Computed values

r²SCAN+rVV10//rev-vdW-DF2 run on reaction Ru(cymene)(chd)* + O* → Ru(cyclo[C(CH(CH2)(CH3))CHCHC(CH3)CHCH])(chd)* + OH* on Ru(10-15), chd: 1,3-cyclohexadiene, cymene: p-cymene (remark: the same calculation in rev-vdW-DF2 missed its lab check; close to its periodic image, so may depend on the cell's size; the barrier may be far too high, as the path may not begin at the reactant's lowest pose) finished: activation energy relative to the separately adsorbed reactants = 2.07 eV
optB88-vdW//rev-vdW-DF2 run on dissociation of adsorbed Ir(CH2CHCH2)2 into adsorbed Ir(CH2CHCH2)(CH2CHCH) and an adsorbed H atom on Si-terminated IrSi(011) (axes b < a < c) (remark: the same calculation in rev-vdW-DF2 missed its lab check) finished: intrinsic activation energy of the surface step, from the adsorbed reactant = 0.98 eV
r²SCAN-D4/SMD//B3LYP-D4 run on H3PO4 attack on a NbO(OH)2-ONbO(OH)2 cluster representing Nb2O5 with Nb–O bond rupture in aqueous medium, pathway with the entering group first bound to the metal, at 1 M etchant with 3 more explicit waters (remark: this method missed its lab check; in ωB97M-V/SMD it lies below a neighboring minimum, so is no barrier from that side; includes the metal's uptake of water; the metal may hold too few waters; forms with a further bridge, which can be much lower, were left out) finished: ΔG‡(TS2, H transfer) measured from the separated reactants at 25 °C = -20.6 kJ/mol, ΔG(TS4) vs. separated reactants (Nb–O cleavage, 25 °C) = -13.7 kJ/mol
hybrid DFT (HSE06) run on O on N's site in a stack of amorphous HfO2 and amorphous SiO2 between TiN(001) electrodes with 1.7 more O per nm², in the electrode's outer plane at interface 1 (with the amorphous HfO2), at a site bonded to 5 Ti, 8.6×10¹³ per cm² (remark: one site in one model; not checked against measurements) finished: E_form (E_F = electrode Fermi level, μ referenced to molecular O2 and N2) = -2.26 eV